With HISS, we obtain for the O interstitial at the SiO₂/Si₀.₅Ge₀.₅(001) interface (Si₀.₅Ge₀.₅ strained to Si) (0.9 Å into the Si0.5Ge0.5 from interface 2, bonded to 2 Si at charge 0, bonded to 2 Si at charge -2) (remark: one site in one model; one charge is only metastable; the defect moves or rebonds away from this site; its depth differs with its charge; the same calculation in HSE06 missed its lab check) an ε(0/-2) − E_VBM, Si₀.₅Ge₀.₅ of 2.65 eV.